| crystal | case | functional | remark | result |
|---|---|---|---|---|
| decomposition of surface-bound SiHCl2 to surface-bound SiCl2 and hydrogen adatom on Mo(110) | - | harmonic transition-state theory on r2SCAN+rVV10//rev-vdW-DF2 | the same calculation in rev-vdW-DF2 missed its lab check on barriers; further bonds break past the saddle | base-10 logarithm of the forward reaction rate constant in s⁻¹ at 200 °C 12.6; base-10 logarithm of the forward reaction rate constant in s⁻¹ at 300 °C 12.8; base-10 logarithm of the forward reaction rate constant in s⁻¹ at 400 °C 12.9; log10 of the reverse rate constant in s⁻¹ at 300 °C, per site at unit coverages 10.6 |
| loss of one H atom from adsorbed CH2OH to the surface, forming HCHO* and H*, on Si-terminated CoSi2(111) | - | harmonic transition-state theory on r2SCAN+rVV10//rev-vdW-DF2 | the same calculation in rev-vdW-DF2 missed its lab check on barriers | base-10 logarithm of the forward reaction rate constant in s⁻¹ at 200 °C 6.3; base-10 logarithm of the forward reaction rate constant in s⁻¹ at 300 °C 7.3; base-10 logarithm of the forward reaction rate constant in s⁻¹ at 400 °C 8.0; log10 of the reverse rate constant in s⁻¹ at 300 °C, per site at unit coverages 2.8 |
| reaction Ru(dmbd)(CO)3* + O* → Ru(CH3C(CH)C(CH2)CH3)(CO)3* + OH* on Ru(10-11) | dmbd: 2,3-dimethylbutadiene | harmonic transition-state theory on RPBE//rev-vdW-DF2 | - | log10 of the forward reaction rate per site in s⁻¹ at unit coverages and 200 °C -2.1; log10 of the forward reaction rate per site in s⁻¹ at unit coverages and 300 °C 0.7; log10 of the forward reaction rate per site in s⁻¹ at unit coverages and 400 °C 2.7; log10 of the reverse rate constant in s⁻¹ at 300 °C, per site at unit coverages -0.7 |
| RhH(CO)(a) → RhH(a) + CO(a) on the rhodium (111) surface | - | harmonic transition-state theory on r2SCAN+rVV10//rev-vdW-DF2 | the same calculation in rev-vdW-DF2 missed its lab check on barriers; the slab's lower magnetic state isn't used | base-10 logarithm of the forward reaction rate constant in s⁻¹ at 200 °C 9.5; base-10 logarithm of the forward reaction rate constant in s⁻¹ at 300 °C 10.2; base-10 logarithm of the forward reaction rate constant in s⁻¹ at 400 °C 10.6; log10 of the reverse rate constant in s⁻¹ at 300 °C, per site at unit coverages 11.4 |
| reaction of adsorbed BF with adsorbed H to form adsorbed HF and adsorbed B on iridium (111) | - | harmonic transition-state theory on rev-vdW-DF2 | this method missed its lab check on barriers; the saddle is only one stage's, and another may be higher; DFT didn't follow the whole path | log10 of the forward reaction rate per site in s⁻¹ at unit coverages and 200 °C -11.0; log10 of the forward reaction rate per site in s⁻¹ at unit coverages and 300 °C -6.8; log10 of the forward reaction rate per site in s⁻¹ at unit coverages and 400 °C -3.8; log10 of the reverse rate constant in s⁻¹ at 300 °C, per site at unit coverages 11.4 |